Simulation summary

At the DFT-LDA level, a (11-20)-oriented Pb2SSe surface (space group P3m1, no. 156) (8.4 Å film) (remark: doubtful: it includes the strain energy of another functional's geometry) shows a surface energy γ of 0.4 J m⁻². At the DFT (PBE) level, Cd3Pb3S2SeTe3 (space group Cm, no. 8) (remark: doubtful: the gap is so narrow that the bands may be inverted) shows a directional harmonic mean hole mass ⟨1/mh*⟩⁻¹ of 0.467 m0. According to DFT (PBE), the (111) surface of L12 PdCu3 (space group Pm-3m) (4.2 Å film) has a vacuum work function of 4.9 eV. According to PW91, CdO6Si2Zn (space group Cm, no. 8) has a calculated energy band gap of 1.5 eV. According to PET-OMAD-S (machine-learned potential), neutral Vac_S (site 1 of 3) in Cd5S3Se3Zn (space group P3m1, no. 156) (48-atom cell, from the pure elements) has a defect formation enthalpy ΔHf of 2.7 eV. According to DFT (PBEsol), Zn_Al (site 3 of 4) in Al4MoTi (space group Amm2, no. 38) (1 in 24) has a N(E) within ~0.4 eV of EF of 0.597 states/eV per atom. According to DFT (PBE), CaCdF4 (space group Pmmn, no. 59) has a ΔEf of -3.1 eV/atom. According to r2SCAN meta-GGA, the (010) surface of TiTaAl4 (space group Amm2) (7.9 Å film) has a N(E) within ~0.2 eV of EF of 0.460 states/eV per atom. According to DFT (PBEsol), Al3AsGa2Sb4 (space group Cm, no. 8) has a ΔEf of -0.1 eV/atom. At the DFT (PBEsol) level, H6Na2O10SSe (space group P1, no. 1) shows a me* of 0.87 m0. At the r2SCAN meta-GGA level, a (010) film of Ba3Al2Si2 (about 10 Å thick, with Ca for the outermost Ba) shows a N(E) within ~0.2 eV of EF of 0.589 states/eV per atom. At the DFT (PBE) level, Al3N4Sc (space group Cm, no. 8) shows a lattice parameter a of 11.66 angstrom, a lattice parameter b of 3.227 angstrom, a lattice constant c of 5.630 angstrom, a ρ of 3.258 g/cm^3, a mean nearest-neighbor separation of 1.925 angstrom and a lattice angle β of the conventional cell of 118.9 °.